DFT results

lanthanum lutetium oxide [P3m1], (11-20) plane strained biaxially by +0.8%; PET-OMat-S (machine-learned potential); energy difference ΔE with respect to the unstrained lattice 0.719 meV atom⁻¹; average in-plane stress (tensile positive) 0.991 GPa
MgGeAl2In2Te8 [Cm]; MACE-MPA-0 (machine-learned potential); formation energy per atom -0.35 eV/atom
Bi1 O6 Pb2 Ta1 [P4/mmm], pressure: 8 GPa; DFT (PBEsol); average volume per atom 14.2 Å³ per atom
Ga1 O8 P2 Sr1 [C2/m]; DFT (PBEsol); formation energy per atom -2.35 eV/atom
calcium thiosilicate [P2₁/m]; TM; theoretical energy band gap 2.60 eV
perovskite potassium zinc trifluoride [Pm-3m], (110) plane strained biaxially by +2.4%; GW (G0W0@PBE); theoretical smallest direct gap 8.735 eV
Ge1 S4 Se2 Sn2 [C2/m]; HSE06+D3; theoretical smallest direct gap 1.573 eV
Cr1 F2 Sn2 Te2 [P-4m2], (001) plane strained biaxially by +4.5%; DFT (PBEsol) (remark: not the ground state); magnetic moment 0.00 Bohr magnetons per atom